Computed values

r2SCAN+rVV10 gives Pd(110) [Fm$\bar{3}$m] with an YScO$_3$(100) [Pnma] overlayer (remark: this method missed its lab check) a static permittivity of the film along the normal of 20.2.

r2SCAN+rVV10 with HSE06 band edges gives Pm-3m HoTl(110) on Fd-3m La2Hf2O7(110) (remark: this method failed a lab check: a barrier's change between two metals on one substrate; 4f levels left out) an electron barrier of 1.64 eV and a hole barrier of 4.27 eV.

r2SCAN+rVV10 with HSE06 band edges predicts that GeO$_2$(10$\bar{1}$0) [P3$_1$21] grown on WSe$_2$(0001) [P6$_3$/mmc] has a valence offset (film less substrate) of -4.09 eV and a conduction offset (film less substrate) of -0.08 eV.

r2SCAN+rVV10 predicts that Mo(110) on ZrSi(210) (FeB structure) has a work of separation of 4.09 J/m², a work of adhesion (at most twice the metal's surface energy) of 4.09 J/m², a contact angle of 78 degrees and a spacing of 1.95 Å.